Simulation summary

Within PBEsol+DMFT, LaPdMnGe₂ (#119) (ε_biax = -1% in the (110) plane) is found to have a largest long-lived d-shell local moment in the paramagnetic state of 3.476 Bohr magnetons and a maximum instantaneous local moment of a d shell of 3.637 Bohr magnetons.